DFT results

Task: estimate the WC result for Ca$_3$SO$_6$ (space group R$\bar{3}$) (remark: without LO-TO splitting).
Answer: highest phonon wavenumber at q = 0 (without LO–TO splitting) 774 cm⁻¹

Q: What does EAM (force field) give for Co$_3$PtPdNi$_7$ (space group Fmmm) (remark: without LO-TO splitting)?
A: The highest phonon wavenumber at q = 0 (without LO–TO splitting) is 311 cm⁻¹.

Q: What does PET-OMAD-S (machine-learned potential) give for Sr$_2$Ca$_2$Bi$_2$Se (space group I4/mmm) (remark: without LO-TO splitting)?
A: The highest phonon wavenumber at q = 0 (without LO–TO splitting) is 343 cm⁻¹.

Q: What does PET-OMAD-S (machine-learned potential) give for HfTa$_2$N (space group P4/nmm) (remark: without LO-TO splitting)?
A: The highest phonon wavenumber at q = 0 (without LO–TO splitting) is 538 cm⁻¹.

Q: What does MACE-MPA-0 (machine-learned potential) give for SrPbHf$_2$O$_6$ (space group Imm2) (remark: without LO-TO splitting)?
A: The highest phonon wavenumber at q = 0 (without LO–TO splitting) is 754 cm⁻¹.

Task: estimate the MACE-MPA-0 (machine-learned potential) result for CrTi2HfN4 (space group R3m) (remark: without LO-TO splitting).
Answer: highest phonon wavenumber at q = 0 (without LO–TO splitting) 546 cm⁻¹

Task: estimate the r²SCAN result for Cs2UO4 (space group I4/mmm) (+2.25% biaxial strain in the (001) plane) (remark: without LO-TO splitting).
Answer: highest phonon wavenumber at q = 0 (without LO–TO splitting) 692 cm⁻¹

Task: estimate the GGA-PBEsol result for Au$_3$Li$_7$ (space group C2/m) (remark: without LO-TO splitting).
Answer: highest phonon wavenumber at q = 0 (without LO–TO splitting) 431 cm⁻¹

Q: What does HSE06+D3(BJ) give for C$_4$Cl$_3$CoO$_4$Ge (space group R3) (at 1 GPa) (remark: without LO-TO splitting)?
A: The highest phonon wavenumber at q = 0 (without LO–TO splitting) is 2238 cm⁻¹.

Q: What does MACE-MPA-0 (machine-learned potential) give for Ag2Sn3PbAs6 (space group P1) (remark: without LO-TO splitting)?
A: The highest phonon wavenumber at q = 0 (without LO–TO splitting) is 201 cm⁻¹.

Q: What does SevenNet-0 (machine-learned potential) give for Mg$_2$LiAlTe$_4$ (space group I$\bar{4}$2m) (remark: without LO-TO splitting)?
A: The highest phonon wavenumber at q = 0 (without LO–TO splitting) is 292 cm⁻¹.

Q: What does GGA-PBEsol give for BaSr$_2$Ti$_3$O$_9$ (space group P4/mmm) (+3% biaxial strain in the (100) plane, other dimensions held) (remark: without LO-TO splitting)?
A: The highest phonon wavenumber at q = 0 (without LO–TO splitting) is 671 cm⁻¹.

Q: What does PET-OMat-S (machine-learned potential) give for Cu$_3$Se$_2$ (space group Cmcm) (remark: without LO-TO splitting)?
A: The highest phonon wavenumber at q = 0 (without LO–TO splitting) is 193 cm⁻¹.

Q: What does MACE-MPA-0 (machine-learned potential) give for CoAlNO (space group Pmc2$_1$) (remark: not the ground state; without LO-TO splitting)?
A: The highest phonon wavenumber at q = 0 (without LO–TO splitting) is 631 cm⁻¹.

Q: What does DFT-LDA give for Kr (space group P6$_3$/mmc) (+1% uniaxial strain along [1-100]) (remark: without LO-TO splitting)?
A: The highest phonon wavenumber at q = 0 (without LO–TO splitting) is 65 cm⁻¹.

Q: What does GGA-PBEsol give for Ba$_5$Sb$_2$OSe (space group P4/mmm) (remark: without LO-TO splitting)?
A: The highest phonon wavenumber at q = 0 (without LO–TO splitting) is 231 cm⁻¹.